We ran r2SCAN on ordered Rb2S0.5Se0.5 (space group R-3m) and found that its conduction-band effective mass is 0.34 m0. We ran PBEsol on CsTlGeCl5Br (space group Imm2) and found that its conduction-band effective mass is 0.48 m0. When strontium lead oxide (Sr3PbO4) (space group I4mm) is calculated with r²SCAN+rVV10, the conduction-band effective mass is 0.71 m0. We ran LDA on magnesium aluminum tantalum oxide (Mg2AlTaO6) (space group Fm-3m) and found that its conduction-band effective mass is 0.31 m0. When KLiTa2O6 (space group Fm-3m) is calculated with optPBE-vdW, the conduction-band effective mass is 0.42 m0. When KNaTeBr4Cl2 (space group C2) is calculated with r2SCAN, the conduction-band effective mass is 1.29 m0. When Zn7S4Se3 (space group R3m) is calculated with r²SCAN+D4, the conduction-band effective mass is 0.17 m0. When magnesium hafnium fluoride (MgHfF6) (space group Fm-3m) is calculated with PBEsol, the conduction-band effective mass is 0.61 m0. We ran HSE06 on magnesium mercury zinc sulfide (MgHgZn2S4) (space group P3m1) and found that its conduction-band effective mass is 0.20 m0. When MgLu2SiO6 (space group R-3) is calculated with HSE06, the conduction-band effective mass is 0.40 m0. We ran PBEsol on rubidium yttrium indium iodide (RbYIn2I6) (space group R3) (remark: doubtful) and found that its conduction-band effective mass is 1.76 m0. When the Li-Sr-Pb-Bi compound Li2SrPbBi2 (space group P-3m1) is calculated with r²SCAN+D3(BJ), the conduction-band effective mass is 0.08 m0. When barium strontium hafnium oxide (BaSrHf2O6) (space group Imm2) is calculated with MS2, the conduction-band effective mass is 0.59 m0. We ran TM on cesium silver rhodium chloride (Cs2AgRhCl6) (space group Fm-3m) and found that its conduction-band effective mass is 0.46 m0. We ran r²SCAN+D3(BJ)-ATM on cesium potassium cadmium oxide (CsKCdO2) (space group C2/m) and found that its conduction-band effective mass is 0.41 m0. We ran r2SCAN on Rb2SrPb2Se4 (space group C2/m) and found that its conduction-band effective mass is 0.35 m0.